Crystal; Space group; System; Theory; Remark; Result
clean a-InGaZnO₄ slab; -; "surface Zn atom (bonded to 3 O, and to O of the adsorbate; 0.7 Å below the adsorbate-free surface's top heavy atom; one of 3 alike) beside reacted Si(OEt)4 (split into C6H15O3Si (on O and Zn) and C2H5O (on Zn)), areal coverage of 0.86 per square nanometer"; r²SCAN ΔSCF on r²SCAN+rVV10 geometries; "its lab check passed, but had no case like this; one small patch, and a learned potential made the glass; its calibration, in a metal, may not carry over; other products may be lower"; Zn 2p3/2 XPS peak position on a binding-energy scale zeroed at the adsorbate-free surface's vacuum level and calibrated with one measured line 1027.61 eV
isolated system of one neutral fluorine atom and one neutral magnesium atom; -; ΔE = E_pair − ΣE_atom, lowest electronic state identified; scalar-relativistic r²SCAN; "not checked against measurements; the basis may hold a barely bound electron too tightly"; interaction potential at an internuclear distance of 0.125 Å 5766.0 eV
BPSG with an atomic ratio B:P:Si = 3:2:14 (modeled as Si₂₈B₆P₄O₇₅); -; reaction Si-O + HF → Si-F + H-O of one molecule with one Si-O bond, one bond chosen as representative, 1.61 Å long, coordination 4 O at the attacked Si and 2 Si at the leaving O, angle at that O 137°; r²SCAN+rVV10; "the glass is a bond-switching model; the highest of 2 saddles; rough, as the saddle's unstable mode wasn't resolved"; zero-point energy (ZPE) contribution to the transition state energy, referenced to the isolated molecule and the empty glass 0.09 eV
gaseous iPrCp; -; name: isopropylcyclopentadienyl radical; binary-encounter-Bethe (BEB) theory on Hartree-Fock orbitals with an ωB97M-V threshold; "not checked against measurements; its ionization threshold is unsure"; "total ionization cross section at an incident electron energy of 8 eV 0.0179 Å²; total ionization cross section at an incident electron energy of 10 eV 0.499 Å²; total ionization cross section at an incident electron energy of 12 eV 1.10 Å²; total ionization cross section at an incident electron energy of 15 eV 2.56 Å²; total ionization cross section at an incident electron energy of 20 eV 6.37 Å²; total ionization cross section at an incident electron energy of 30 eV 12.3 Å²"
Rh; Fm3̄m, cubic; freestanding (111) thin film (t = 0.66 nm), 3 atomic planes, ordered array of 8 Cl adatoms per nm² on the upper surface; RPBE on rescaled r²SCAN geometries; -; electronic density of states D(EF) per atom of the conducting material 1.65 states/(eV atom)
capture of a free electron by vapor-phase Mn(OH)(CO)₃ with dissociation to Mn(CO)₃⁻ + OH; -; -; B2GP-PLYP-D3(BJ)//ωB97X-D3(BJ); "not checked against measurements; the double hybrid and the other functionals disagree; a ground state's spin is unsure"; thermochemical onset at 0 K 4.54 eV
a-SiO₂, surface OH number density = 4.1 per nm²; -; etch step (*O)3SiF + HF(g) + H2O(g) → (*O)2SiF2 + *OH + H2O(g) (HF breaking the Si-O back bond, with H2O as the proton's relay), initial bond lengths at one Si site: Si–F 1.59 Å, Si–O 1.60, 1.62, 1.63 Å, cell area 1.45 nm²; transition-state theory on ωB97M-V//r²SCAN+rVV10 with a CCSD(T) cluster correction; "r2SCAN+rVV10 missed its lab check on barriers; a higher saddle may lie on the way; one patch of a glass that a learned potential made; one site of one small amorphous model; the reference surface relaxed to a lower form; the surface is metastable, as it has a lower form"; "log10 k_ads→TS (s⁻¹) at 25 °C, adsorbed state as reactant -1.9; log10 k_ads→TS (s⁻¹) at 250 °C, adsorbed state as reactant 3.7; log10 k_ads→TS (s⁻¹) at 600 °C, adsorbed state as reactant 6.7"
thermal ALD of Ir on Ir(111) from Ir(Me-amd)(CO)2, then (CH3)2NNH2; -; doses: 10 Pa for 2 s then 100 Pa for 10 s, with 5 s purges, Me-amd: N,N'-dimethylacetamidinate; a mean-field microkinetic model on rev-vdW-DF2 (worse than guessing on published processes); "this model missed its lab check; the model has no sink for the precursor's carbon, so any that stays limits growth; no growth of Ir, with solid C favoured; that may be false, as this functional puts deposition too far uphill; not yet steady"; net GPC (Ir, 100 °C) 0.013 atoms/nm²